ωB97M-V//r²SCAN+rVV10 with a CCSD(T) cluster correction gives the etch step (*O)SiF3 + HF(g) + NH3(g) → *OH + NH3(g) + SiF4(g) (HF breaking the last Si-O back bond, with NH3 as the proton's relay; once the site has reacted with 1 HF) on amorphous SiO2 with an OH coverage of 4.1 nm⁻² (initial bond lengths at one Si site: Si–F 1.56, 1.57, 1.57 Å, Si–O 1.59 Å, cell area 1.45 nm²) (remark: not checked against measurements; one patch of a glass that a learned potential made; one site of one small amorphous model; the product is barely a minimum; the surface is metastable, as it has a lower form) a reaction energy from the separated reactants to the adsorbed products, before desorption of -0.94 eV.
r²SCAN+rVV10//rev-vdW-DF2 predicts that the reaction H2* + Cl* → HCl* + H* on Si-terminated MnP-type RhSi(011) (axes b < a < c) precovered with 8.8 Cl per nm² (1.58 nm² cell) (remark: not checked against measurements) has a reaction energy at infinite separation of the adsorbed species of -0.03 eV.
GGA-PBEsol predicts that polar orthorhombic HfO2 (space group 29) with cation-site Ba at 6.25% and compensating O vacancies on 3.12% of the O sublattice (biaxially strained (-2%) (111) film, one Hf30Ba2O62 special quasi-random supercell, monodomain state, direction 1 the long axis and direction 3 the polar axis, with P measured from fluorite) (remark: not checked against measurements) has an elastic tensor component C11 of 369 GPa, an elastic tensor component C22 of 304 GPa, an elastic tensor component C33 of 305 GPa, an elastic tensor component C23 of 83 GPa, an elastic tensor component C13 of 103 GPa and an elastic tensor component C12 of 132 GPa.
r²SCAN ΔSCF gives the lanthanum–lanthanum complex (La(Al)–La(Al)) in corundum (Al2O3) (charge 0, atom: O with 4 Al at 1.89 to 2.12 Å and 1 La at 2.85 Å, 2.8 Å from the defect) (remark: such values missed their lab check) an O 1s core-level shift relative to the perfect crystal of 0.27 eV, an initial-state contribution to the O 1s core-level shift relative to the perfect crystal of 0.52 eV and a core-hole screening component of the oxygen 1s XPS chemical shift vs. the defect-free crystal of -0.25 eV.
DD-r²SCAN predicts that copper replacing zirconium (Cu(Zr)) in monoclinic ZrO2 (P2_1/c) (spin-polarized, total moment 2 μB at charge state +1 and 1 μB at charge state 0) (remark: the same atoms are lower as another defect; the host also self-traps holes; from an extrapolated curve; such barriers missed their lab check, and real ones can be far lower) has an Eb,p (classical, CC diagram, q = 0 before capture) of 0.01 eV and an activation barrier for capture of a hole at charge 0, Marcus model of 0.01 eV.
a mean-field microkinetic model on RPBE//rev-vdW-DF2 (worse than guessing on published processes) predicts that thermal ALD of Mo on Mo(111) from MoO2Br2, then B2H6 (doses: 10 Pa for 2 s then 100 Pa for 10 s, with 5 s purges) (remark: this model missed its lab check; a real surface may go on oxidising; saturation is unsure, as dense layers rebuild the surface; no growth of Mo, with solid B favoured; that may be false, as this functional puts deposition too far uphill) has a net growth per cycle of molybdenum at a deposition temperature of 300 °C of 0.00 atoms/nm² and a net growth per cycle of molybdenum at a deposition temperature of 400 °C of -0.028 atoms/nm².
PBEsol on HSE06 geometries gives the nitrogen–copper complex (N(O)–Cu(i)) in monoclinic HfO2 (P2_1/c) (charge -1, spin 1/2, on the O site with 4 Hf at a mean 2.20 Å, about C1 symmetry, nucleus: Cu with 3 O at 1.97 to 2.24 Å, 1 N at 2.11 Å and 6 Hf at 2.63 to 2.82 Å, part of the defect and with the most spin) (remark: transition-metal guests' couplings missed their lab check; this charge is never the stable one) a ⁶³Cu isotropic hyperfine constant of 1604 MHz and a ⁶³Cu anisotropic hyperfine constant b (A∥ = a + 2b) of 41.4 MHz.
r²SCAN+rVV10//rev-vdW-DF2 predicts that the reaction SiCH3* → CH3* + Si* on Si-terminated IrSi(011) (axes b < a < c) precovered with 12.7 Si per nm² (surface cell area 1.57 nm²) (remark: the same calculation in rev-vdW-DF2 missed its lab check on clean surfaces' barriers) has a transition-state destabilization relative to the clean surface, both energies referenced to the gas (positive = less stable) of 0.95 eV.